At the HSE06 level, Sn₂SiGe₄C (Pm, no. 6) shows a calculated VBM–CBM gap of 0.00 eV.
According to HSE06, the (001) facet of bismuth orthoniobate (BiNbO₄) (I4₁/a, no. 88) (thickness t = 8.4 Å) has a calculated VBM–CBM gap of 4.03 eV. Measurements on bulk BiNbO4 (phase not stated) find a band gap of 3.5 eV.
According to HSE12s, the (110) facet of TiVRuSn (F4̄3m, no. 216) (thickness t = 6.7 Å) has a calculated VBM–CBM gap of 0.00 eV.
At the PBEsol+D3(BJ) level, BaCaCdAsBi (Cmc2₁, no. 36) shows a calculated VBM–CBM gap of 0.22 eV.
According to HISS, the (110) facet of Ag₅Al₄ (I4/mmm, no. 139) (thickness t = 12.3 Å) has a calculated VBM–CBM gap of 0.00 eV.
At the r2SCAN50 level, Mg2HgZnSe4 (Cm) shows a calculated VBM–CBM gap of 3.84 eV.
At the BEEF-vdW level, the (100) surface of Ti2Ag (I4/mmm) (4.4 Å film) shows a calculated VBM–CBM gap of 0.00 eV.
According to HSEsol+SOC, V5Ge (Cmmm) has a calculated VBM–CBM gap of 0.00 eV.
According to r2SCAN, ZrTi₂MoGe₂ (P4mm, no. 99) has a calculated VBM–CBM gap of 0.00 eV.
According to HSE06, a slab cut parallel to the (010) plane of W₄B₃ (film thickness ~8 Å) has a calculated VBM–CBM gap of 0.00 eV.
According to BEEF-vdW, MgLu₂TiO₆ (R3̄, no. 148) has a calculated VBM–CBM gap of 3.40 eV.
According to r2SCAN, the (11-20) surface of Zr2B (R3m) (4.8 Å film) has a calculated VBM–CBM gap of 0.00 eV.